Simulation summary

When a surface N atom (bonded to 2 H and Si, and to Si of the adsorbate; level with the adsorbate-free surface's top heavy atom) beside intact adsorbed SiH2I2 on β-Si3N4(0001) with 6.0 NH2 and 6.0 NH per nm² (coverage 0.67 per nm²) is calculated with PBEsol ΔSCF on r²SCAN+rVV10 geometries (remark: its lab check passed, but had no case like this), the N 1s BE (vs. E_vac of the adsorbate-free surface, one-point calibration to experiment) is 403.11 eV and the EB(N 1s) − EB(substrate N 1s) is 2.56 eV.

When vacancy-compensated Ba-doped Pca2₁ Hf0.75Zr0.25O2, Ba on 3.12% of cation sites and vacancies on 1.56% of O sites (stress-free, one quasi-random Hf23Zr8BaO63 cell) is calculated with r²SCAN+rVV10 (remark: not checked against measurements), the a-axis lattice constant is 5.263 Å, the b-axis lattice parameter is 5.029 Å and the lattice parameter c is 5.080 Å.